Calculated properties

V3CrO6 (space group No. 1) by r2SCAN+U → calculated band-gap energy 1.12 eV
Tl2SnF6 (space group P-3m1) by DD-RSH-CAM with spin-orbit coupling → calculated band-gap energy 7.01 eV
Sr5Cr3Ru3O17 (space group Cm) by r2SCAN → calculated band-gap energy 0.11 eV
PtOsZr2Sb2 (space group No. 31) by r2SCAN+D3 → calculated band-gap energy 1.31 eV